Computed values

HSE06 on r2SCAN+rVV10 geometries run on wurtzite-type AlN with lanthanum substituted on 8.33% of the cation sites, (0001) film, equibiaxial strain -3%, one SQS realization (Al44La4N48), lowest unconstrained path found for polarization switching in 48 f.u. (remark: not checked against measurements) finished: polarisation switching barrier = 52.3 meV per formula unit
HSE06 on r2SCAN+rVV10 geometries run on Al-substituted polar orthorhombic Hf0.5Zr0.5O2 with Al on 6.25% of cation sites and 1.56% of the O sites vacant to compensate it, ε = +1% (biaxial), (111) film, Hf15Zr15Al2O63 SQS supercell, uniform P reversal, oxygen moving across the cation planes via a Pbcm structure (remark: not checked against measurements) finished: polarisation switching barrier = 180.7 meV per formula unit
HSE06 on r2SCAN+rVV10 geometries run on (Ca, Ti)-codoped w-GaN with Ca on 4.17% and Ti on 4.17% of cation sites, 0 GPa, one Ga44Ca2Ti2N48 quasirandom supercell, spatially uniform +P to −P switching through P6_3/mmc (remark: not checked against measurements) finished: polarisation switching barrier = 426.2 meV per formula unit
LDA run on wurtzite AlN with substitutional Be (2.08% of cations) and substitutional O (2.08% of anions), 0 GPa, one Al47BeN47O quasirandom supercell, spatially uniform +P to −P switching through P6_3/mmc (remark: not checked against measurements) finished: polarisation switching barrier = 192.9 meV per formula unit, ΔE(reversed − initial), same dopant site occupancy = 0.0 meV per formula unit, ferroelectric polarization Ps along c, half of the total reversal 2P_s = 135.6 μC/cm2
r²SCAN run on noncentrosymmetric orthorhombic Pca2₁ polymorph of ZrO2, (111) film, 0% biaxial strain, homogeneous switching with exchange of the polar and spacer layers (remark: not checked against measurements) finished: polarisation switching barrier = 41.1 meV per formula unit, ferroelectric polarization Ps along c, half of the total reversal 2P_s = 51.7 μC/cm2
LDA run on wurtzite-type Al0.83Sc0.17N with gadolinium substituted on 4.17% of the cation sites, fully relaxed, one Al38Sc8Gd2N48 SQS, lowest unconstrained polarization switching pathway found for 48 f.u. (remark: not checked against measurements) finished: polarisation switching barrier = 74.0 meV per formula unit
HSE06 on r2SCAN+rVV10 geometries run on polar orthorhombic (Pca21) ZrO2 with Sr on 3.12% of the cation sites and compensating vacancies on 1.56% of the O sites, (111) film at +3% biaxial strain, one quasi-random Zr31SrO63 cell, uniform polarization reversal with the polar and spacer layers swapping roles (remark: not checked against measurements) finished: polarisation switching barrier = 14.5 meV per formula unit
PBEsol run on Si-doped wurtzite AlN with Si on 18.8% of cation sites and charge-compensating vacancies on 6.25% of cation sites, fully relaxed, one Al36Si9N48 SQS, lowest unconstrained polarization switching pathway found for 48 f.u. (remark: not checked against measurements) finished: polarisation switching barrier = 74.8 meV per formula unit
LDA run on wurtzite-structure GaN, (0001) thin film, in-plane biaxial strain -1%, homogeneous ferroelectric switching along the path through the planar h-BN-like configuration (remark: not checked against measurements) finished: polarisation switching barrier = 645.7 meV per formula unit
r2SCAN+rVV10 run on Sc-doped wurtzite GaN with Sc on 50% of cation sites, confined to alternate (0001) planes, free of stress, Ga24Sc24N48 per cell, coherent 180° polarization switching through the hexagonal layered form (remark: not checked against measurements) finished: polarisation switching barrier = 100.8 meV per formula unit, ΔE(reversed − initial), same dopant site occupancy = 0.1 meV per formula unit
HSE06 on r2SCAN+rVV10 geometries run on Fe-substituted polar orthorhombic Hf0.5Zr0.5O2 with Fe on 18.8% of cation sites and 4.69% of the O sites vacant to compensate it, stress-free cell, one SQS of composition Hf13Zr13Fe6O61, uniform +P to -P reversal, polar ↔ spacer layers (remark: not checked against measurements; includes an atom's hop to another site; an electronic state is unsure) finished: polarisation switching barrier = 49.8 meV per formula unit
PBEsol run on polar orthorhombic (Pca21) ZrO2 with Gd on 6.25% of the cation sites and compensating vacancies on 1.56% of the O sites, (001) film at +2% biaxial strain, one quasi-random Zr30Gd2O63 cell, lowest unconstrained path found for polarization reversal in 32 formula units (remark: not checked against measurements; the path passes a structure below both polar states) finished: polarisation switching barrier = 10.1 meV per formula unit
r2SCAN+rVV10 run on V-doped polar orthorhombic (Pca2_1) Hf0.5Zr0.5O2 with V on 12.5% of the cation sites and compensating vacancies on 3.12% of the cation sites, stress-free cell, one SQS of composition Zr14Hf13V4O64, uniform +P to -P reversal, polar ↔ spacer layers (remark: not checked against measurements) finished: polarisation switching barrier = 40.3 meV per formula unit, ΔE(reversed − initial), same dopant site occupancy = 32.4 meV per formula unit, ferroelectric polarization Ps along c, half of the total reversal 2P_s = 41.2 μC/cm2
r²SCAN run on B-substituted polar orthorhombic HfO2 with B on 12.5% of cation sites and 3.12% of the O sites vacant to compensate it, 0 GPa, one Hf28B4O62 quasirandom supercell, spatially uniform +P to −P switching, tetragonal pathway (remark: not checked against measurements; the tetragonal structure is no minimum here, so the path may pass by others) finished: polarisation switching barrier = 110.7 meV per formula unit, ΔE(reversed − initial), same dopant site occupancy = 16.1 meV per formula unit, ferroelectric polarization Ps along c, half of the total reversal 2P_s = 40.7 μC/cm2
r2SCAN+rVV10 run on polar orthorhombic (Pca21) Hf0.5Zr0.5O2 with Ti on 6.25% of the cation sites, (001)-oriented film at 0% epitaxial strain, biaxial, one Hf15Zr15Ti2O64 special quasirandom structure, uniform switching in which polar layers become spacers and vice versa (remark: not checked against measurements) finished: polarisation switching barrier = 57.4 meV per formula unit, ΔE(reversed − initial), same dopant site occupancy = 0.0 meV per formula unit, ferroelectric polarization Ps along c, half of the total reversal 2P_s = 53.3 μC/cm2
HSE06 on r2SCAN+rVV10 geometries run on orthorhombic (oIII, Pca2_1) HfO2 with 1.56% of its oxygen sites left vacant without charge compensation, (111) film at +2% biaxial strain, Hf32O63 cell, lowest unconstrained path found for polarization reversal in 32 formula units (remark: not checked against measurements; the saddle is unconfirmed; may be too low; a path that begins at a vacancy wasn't tried) finished: polarisation switching barrier = 34.9 meV per formula unit
HSE06 on r2SCAN+rVV10 geometries run on wurtzite Al0.67Sc0.33N with Ga on 8.33% of the cation sites, (0001) film at -2% biaxial strain, one quasi-random Al28Sc16Ga4N48 cell, lowest unconstrained path found for polarization reversal in 48 formula units (remark: not checked against measurements) finished: polarisation switching barrier = 70.9 meV per formula unit
r²SCAN run on Y-substituted polar orthorhombic ZrO2 with Y on 6.25% of cation sites and 1.56% of the O sites vacant to compensate it, (001) film, equibiaxial strain -1%, one SQS realization (Zr30Y2O63), lowest unconstrained path found for polarization switching in 32 f.u. (remark: not checked against measurements) finished: polarisation switching barrier = 27.3 meV per formula unit
r²SCAN run on wurtzite-type GaN with lutetium substituted on 50% of the cation sites, 0 GPa, one Ga24Lu24N48 quasirandom supercell, spatially uniform +P to −P switching through P6_3/mmc (remark: not checked against measurements) finished: polarisation switching barrier = 138.6 meV per formula unit, ΔE(reversed − initial), same dopant site occupancy = 4.6 meV per formula unit, ferroelectric polarization Ps along c, half of the total reversal 2P_s = 96.2 μC/cm2
r²SCAN run on w-Zn0.67Mg0.33O with Na at 4.17% of the metal sites and charge-balancing vacancies at 2.08% of the O sites, fully relaxed, one Zn30Mg16Na2O47 SQS, lowest unconstrained polarization switching pathway found for 48 f.u. (remark: not checked against measurements; its saddle is one of uniform reversal) finished: polarisation switching barrier = 46.2 meV per formula unit
r2SCAN+rVV10 run on wurtzite-type ZnO with beryllium substituted on 4.17% of the cation sites, fully relaxed, one Zn46Be2O48 SQS, lowest unconstrained polarization switching pathway found for 48 f.u. (remark: not checked against measurements) finished: polarisation switching barrier = 62.0 meV per formula unit
PBEsol run on polar orthorhombic (Pca21) ZrO2 with Gd on 3.12% of the cation sites and Ta on 3.12% of the cation sites, stress-free, one quasi-random Zr30GdTaO64 cell, lowest unconstrained path found for polarization reversal in 32 formula units (remark: not checked against measurements) finished: polarisation switching barrier = 32.4 meV per formula unit
r2SCAN+rVV10 run on wurtzite AlN with Zn on 33.3% of the cation sites and V on 16.7% of the cation sites, stress-free, one quasi-random Al24Zn16V8N48 cell, uniform polarization reversal through the layered hexagonal structure (remark: not checked against measurements) finished: polarisation switching barrier = 178.5 meV per formula unit, ΔE(reversed − initial), same dopant site occupancy = 2.1 meV per formula unit, ferroelectric polarization Ps along c, half of the total reversal 2P_s = 133.8 μC/cm2
r2SCAN+rVV10 run on Hf0.5Zr0.5O2:(Y,Ta) in the polar Pca2₁ phase, on 12.5% and 12.5% of cation sites respectively, fully relaxed, one Hf12Zr12Y4Ta4O64 SQS, lowest unconstrained polarization switching pathway found for 32 f.u. (remark: not checked against measurements) finished: polarisation switching barrier = 29.6 meV per formula unit